r²SCAN run on Ga1 Mg2 in P6̄2c, pressurized to 2 GPa finished: density of electronic states g(E) within roughly 0.4 eV on either side of the Fermi level = 0.305 states/eV per atom
PBEsol run on Au1 Cu1 In2 Ni2 in P6̄m2 finished: density of electronic states g(E) within roughly 0.2 eV on either side of the Fermi level = 0.505 states/eV per atom
r²SCAN run on Au2 Cu3 O6 Y1 in C2/m, same cell size and shape as YBi₂Cu₃O₆ finished: average nearest-neighbor distance = 1.925 angstrom, average distance from the Au site to its 6 nearest neighbors = 2.408 angstrom
HSE06 run on Be2SSe in I-42d (remark: doubtful) finished: electron effective mass = 0.34 mₑ
r²SCAN run on Ge2 Ir1 Ni3 Si2 in Pm finished: V/N = 13.3 Å³/atom
PBEsol+DMFT run on Fe2 Mo1 Pt3 in P4/mmm finished: maximum long-time d-shell magnetic moment in the paramagnetic phase = 2.558 μ_B, highest instantaneous on-site magnetic moment of the d electrons = 2.790 μ_B
r²SCAN run on K1 La1 O6 Sn2 in I4̄2m finished: V/N = 13.3 Å³/atom
PBEsol run on Ag2 Ba2 Ga1 Pb1 Zn4 in C2, -2.4% strain along the [010] axis, no transverse cell relaxation finished: density of electronic states g(E) within roughly 0.2 eV on either side of the Fermi level = 0.452 states/eV per atom, strain energy = 3.256 meV per atom, uniaxial stress (tension positive) = -1.910 GPa
PBEsol run on SnC8Si3 in P3m1 finished: ΔE_f = 0.53 eV per atom
HSE06 run on Fe5 Mn1 Pt4 in P4/mmm finished: theoretical energy band gap = 0.00 eV
HSE06 run on C2 Cd1 Mg1 N4 in R3̄m, same cell size and shape as MgZnC₂N₄ finished: theoretical energy band gap = 4.28 eV
PBEsol run on Na3 P1 Te4 in Pmn2₁ finished: V/N = 32.3 Å³/atom
HSE06 run on Ni5 Rh4 Ru2 in P1̄ finished: V/N = 12.2 Å³/atom
SevenNet-0 (machine-learned potential) run on Ba2 Pb1 S3 in P3̄m1 finished: C44 = 28.03 GPa, ν_VRH = 0.294, longitudinal sound speed in the polycrystalline material = 3.751 km/s, speed of sound (shear waves, polycrystal) = 2.027 km/s, Debye temperature (elastic) = 213.6 K
PET-OMat-S (machine-learned potential) run on Cr6 Ga1 Pd1 in Pm3̄ finished: K_0 = 216 GPa
WC run on Fe6 In1 Si1 in P6̄m2 (remark: doubtful: it includes the strain energy of another functional's geometry) finished: ΔE_f = -0.03 eV per atom
r2SCAN+rVV10 run on Mg3 Ni1 O4 in Cmmm finished: magnetic moment = 0.00 Bohr magnetons per atom
LDA run on Ni5Cu3 in Cmmm finished: theoretical energy band gap = 0.00 eV
PBEsol run on Br1 F2 K1 in R3̄m finished: ΔE_f = -1.82 eV per atom
PET-OMAD-S (machine-learned potential) run on Co3 In12 Ni1 in Amm2, pressurized to 6 GPa finished: V/N = 18.9 Å³/atom
PBEsol run on Ag7 Cu3 in C2/m, pressurized to 12 GPa finished: theoretical energy band gap = 0.00 eV
MACE-MPA-0 (machine-learned potential) run on Co3 Ga1 Ge2 in P6/mmm finished: wavenumber of the lowest-lying optical phonon at the Brillouin zone centre (negative if imaginary) = 118.6 cm⁻¹
PBEsol run on Co3 Hf2 Ni4 in C2/m, -0.8% biaxial strain parallel to (010) finished: density of electronic states g(E) within roughly 0.2 eV on either side of the Fermi level = 0.921 states/eV per atom, degree of spin polarisation around E_F = -21.01 %, largest atomic spin magnetic moment = 0.889 μ_B, strain energy = 1.777 meV per atom, direction-averaged in-plane stress σ_ip (positive for tension) = -2.843 GPa
optPBE-vdW run on In1 S7 Sb4 in P3̄m1 finished: ΔE_f = -0.37 eV per atom